Calculated properties

At the collision-limit rate theory on r²SCAN-D4//ωB97X-D3(BJ) level, the gas-phase protolysis Rh(acac)(cod) + (CH3)3CNH2 → Rh((CH3)3CNH)(cod) + Hacac (Hacac: acetylacetone (enol), acac: acetylacetonate, cod: 1,5-cyclooctadiene) (remark: the same calculation in ωB97M-V missed its lab check on rates; no saddle was found, and the real rate may be far lower) shows a log10 of an upper bound on the rate constant in cm³ molecule⁻¹ s⁻¹ (100 °C, high-pressure limit) of -29.5, a log10 of an upper bound on the rate constant in cm³ molecule⁻¹ s⁻¹ (200 °C, high-pressure limit) of -25.1, a log10 of an upper bound on the rate constant in cm³ molecule⁻¹ s⁻¹ (300 °C, high-pressure limit) of -22.2 and a log10 of an upper bound on the rate constant in cm³ molecule⁻¹ s⁻¹ (400 °C, high-pressure limit) of -20.2. According to collision-limit rate theory on PBE0-D3(BJ)//ωB97X-D3(BJ), the gas-phase ligand exchange NiH(tmeda)Cl + SiH4 → NiH2(tmeda) + SiH3Cl (tmeda: tetramethylethylenediamine) (remark: not checked against measurements; no saddle was found, and the real rate may be far lower; a ground state's spin is unsure; needs a change of spin, so may be far slower; a second search found a slower path, over a saddle) has a log10 of an upper bound on the rate constant in cm³ molecule⁻¹ s⁻¹ (100 °C, triplet path, high-pressure limit) of -19.0, a log10 of an upper bound on the rate constant in cm³ molecule⁻¹ s⁻¹ (200 °C, triplet path, high-pressure limit) of -17.0, a log10 of an upper bound on the rate constant in cm³ molecule⁻¹ s⁻¹ (300 °C, triplet path, high-pressure limit) of -15.6 and a log10 of an upper bound on the rate constant in cm³ molecule⁻¹ s⁻¹ (400 °C, triplet path, high-pressure limit) of -14.7. At the collision theory for hard spheres 5 Å across level, the gas-phase reaction Ru(cymene) + Si(OH)3(Si(OH)3) → Ru(Si(OH)3)2(cymene) (second reactant: a molecular model of an oxygen vacancy, which is an Si-Si bond; surface modeled: silica; cymene: p-cymene) (remark: not checked against measurements; no saddle was found, and the real rate may be far lower; needs a change of spin, so may be far slower) shows a log10 of an upper bound on the rate constant in cm³ molecule⁻¹ s⁻¹ (100 °C, triplet path, high-pressure limit) of -9.6, a log10 of an upper bound on the rate constant in cm³ molecule⁻¹ s⁻¹ (200 °C, triplet path, high-pressure limit) of -9.6, a log10 of an upper bound on the rate constant in cm³ molecule⁻¹ s⁻¹ (300 °C, triplet path, high-pressure limit) of -9.6 and a log10 of an upper bound on the rate constant in cm³ molecule⁻¹ s⁻¹ (400 °C, triplet path, high-pressure limit) of -9.5. According to collision-limit rate theory on r²SCAN-D4//ωB97X-D3(BJ), the gas-phase oxidative addition RhH(CO)3 + GeH4 → RhH2(GeH3)(CO)3 (remark: the same calculation in ωB97M-V missed its lab check on rates; no saddle was found, and the real rate may be far lower; may be far slower at low pressure) has a log10 of an upper bound on the rate constant in cm³ molecule⁻¹ s⁻¹ (100 °C, high-pressure limit) of -9.5, a log10 of an upper bound on the rate constant in cm³ molecule⁻¹ s⁻¹ (200 °C, high-pressure limit) of -9.5, a log10 of an upper bound on the rate constant in cm³ molecule⁻¹ s⁻¹ (300 °C, high-pressure limit) of -9.4 and a log10 of an upper bound on the rate constant in cm³ molecule⁻¹ s⁻¹ (400 °C, high-pressure limit) of -9.4. At the collision-limit rate theory on ωB97M-V//ωB97X-D3(BJ) level, the protonolysis reaction Ta(NH₂)F₄(g) + NH₃(g) → Ta(NH₂)₂F₃(g) + HF(g) (remark: this method missed its lab check on rates; no saddle was found, and the real rate may be far lower) shows a log10 of an upper bound on the rate constant in cm³ molecule⁻¹ s⁻¹ (100 °C, high-pressure limit) of -19.9, a log10 of an upper bound on the rate constant in cm³ molecule⁻¹ s⁻¹ (200 °C, high-pressure limit) of -17.6, a log10 of an upper bound on the rate constant in cm³ molecule⁻¹ s⁻¹ (300 °C, high-pressure limit) of -16.1 and a log10 of an upper bound on the rate constant in cm³ molecule⁻¹ s⁻¹ (400 °C, high-pressure limit) of -15.0. At the collision-limit rate theory on PBE0-D3(BJ)//ωB97X-D3(BJ) level, the homogeneous gas reaction in which CoCl₂ and Zn(C₂H₅)₂ swap ligands to yield Co(C₂H₅)Cl and Zn(C₂H₅)Cl (remark: not checked against measurements; no saddle was found, and the real rate may be far lower; the pair may be trapped as a complex) shows a log10 of an upper bound on the rate constant in cm³ molecule⁻¹ s⁻¹ (100 °C, high-pressure limit) of -9.6, a log10 of an upper bound on the rate constant in cm³ molecule⁻¹ s⁻¹ (200 °C, high-pressure limit) of -9.5, a log10 of an upper bound on the rate constant in cm³ molecule⁻¹ s⁻¹ (300 °C, high-pressure limit) of -9.5 and a log10 of an upper bound on the rate constant in cm³ molecule⁻¹ s⁻¹ (400 °C, high-pressure limit) of -9.5. According to collision-limit rate theory on CCSD(T)//ωB97X-D3(BJ), the protonolysis reaction SnCl₂(g) + H₂O₂(g) → Sn(OOH)Cl(g) + HCl(g) (remark: the same calculation in ωB97M-V missed its lab check on rates; no saddle was found, and the real rate may be far lower; a second search found a slower path, over a saddle) has a log10 of an upper bound on the rate constant in cm³ molecule⁻¹ s⁻¹ (100 °C, high-pressure limit) of -16.2, a log10 of an upper bound on the rate constant in cm³ molecule⁻¹ s⁻¹ (200 °C, high-pressure limit) of -14.8, a log10 of an upper bound on the rate constant in cm³ molecule⁻¹ s⁻¹ (300 °C, high-pressure limit) of -14.0 and a log10 of an upper bound on the rate constant in cm³ molecule⁻¹ s⁻¹ (400 °C, high-pressure limit) of -13.3. According to collision-limit rate theory on PBE0-D3(BJ)//ωB97X-D3(BJ), the protonolysis reaction YCl₃(g) + HI(g) → YCl₂I(g) + HCl(g) (remark: the same calculation in ωB97M-V missed its lab check on rates; no saddle was found, and the real rate may be far lower) has a log10 of an upper bound on the rate constant in cm³ molecule⁻¹ s⁻¹ (100 °C, high-pressure limit) of -10.1, a log10 of an upper bound on the rate constant in cm³ molecule⁻¹ s⁻¹ (200 °C, high-pressure limit) of -9.9, a log10 of an upper bound on the rate constant in cm³ molecule⁻¹ s⁻¹ (300 °C, high-pressure limit) of -9.8 and a log10 of an upper bound on the rate constant in cm³ molecule⁻¹ s⁻¹ (400 °C, high-pressure limit) of -9.8. At the collision-limit rate theory on r²SCAN-D4//ωB97X-D3(BJ) level, the homogeneous gas reaction in which TiH₂Cl₂ and BH₃ swap ligands to yield TiH₃Cl and BH₂Cl (remark: not checked against measurements; no saddle was found, and the real rate may be far lower; the pair may be trapped as a complex) shows a log10 of an upper bound on the rate constant in cm³ molecule⁻¹ s⁻¹ (100 °C, high-pressure limit) of -25.0, a log10 of an upper bound on the rate constant in cm³ molecule⁻¹ s⁻¹ (200 °C, high-pressure limit) of -21.5, a log10 of an upper bound on the rate constant in cm³ molecule⁻¹ s⁻¹ (300 °C, high-pressure limit) of -19.3 and a log10 of an upper bound on the rate constant in cm³ molecule⁻¹ s⁻¹ (400 °C, high-pressure limit) of -17.7. At the collision-limit rate theory on r²SCAN-D4//ωB97X-D3(BJ) level, the gas-phase ligand exchange Ti(N(CH3)2)2Cl2 + AlH3 → TiH(N(CH3)2)2Cl + AlH2Cl (remark: not checked against measurements; no saddle was found, and the real rate may be far lower; one step's saddle wasn't found in DFT; the pair may be trapped as a complex) shows a log10 of an upper bound on the rate constant in cm³ molecule⁻¹ s⁻¹ (100 °C, high-pressure limit) of -13.5, a log10 of an upper bound on the rate constant in cm³ molecule⁻¹ s⁻¹ (200 °C, high-pressure limit) of -12.4, a log10 of an upper bound on the rate constant in cm³ molecule⁻¹ s⁻¹ (300 °C, high-pressure limit) of -11.7 and a log10 of an upper bound on the rate constant in cm³ molecule⁻¹ s⁻¹ (400 °C, high-pressure limit) of -11.1. At the collision theory for hard spheres 5 Å across level, the gas-phase ligand exchange MoF5 + AlH(CH3)2 → MoHF4 + Al(CH3)2F (remark: not checked against measurements; no saddle was found, and the real rate may be far lower; one step's saddle wasn't found in DFT; the pair may be trapped as a complex) shows a log10 of an upper bound on the rate constant in cm³ molecule⁻¹ s⁻¹ (100 °C, high-pressure limit) of -9.5, a log10 of an upper bound on the rate constant in cm³ molecule⁻¹ s⁻¹ (200 °C, high-pressure limit) of -9.4, a log10 of an upper bound on the rate constant in cm³ molecule⁻¹ s⁻¹ (300 °C, high-pressure limit) of -9.4 and a log10 of an upper bound on the rate constant in cm³ molecule⁻¹ s⁻¹ (400 °C, high-pressure limit) of -9.4. According to collision-limit rate theory on PBE0-D3(BJ)//ωB97X-D3(BJ), the gas-phase protolysis Ir(acac)(cod) + (CH3)3CNH2 → Ir((CH3)3CNH)(cod) + Hacac (Hacac: acetylacetone (enol), acac: acetylacetonate, cod: 1,5-cyclooctadiene) (remark: the same calculation in ωB97M-V missed its lab check on rates; no saddle was found, and the real rate may be far lower) has a log10 of an upper bound on the rate constant in cm³ molecule⁻¹ s⁻¹ (100 °C, high-pressure limit) of -28.3, a log10 of an upper bound on the rate constant in cm³ molecule⁻¹ s⁻¹ (200 °C, high-pressure limit) of -24.1, a log10 of an upper bound on the rate constant in cm³ molecule⁻¹ s⁻¹ (300 °C, high-pressure limit) of -21.4 and a log10 of an upper bound on the rate constant in cm³ molecule⁻¹ s⁻¹ (400 °C, high-pressure limit) of -19.5.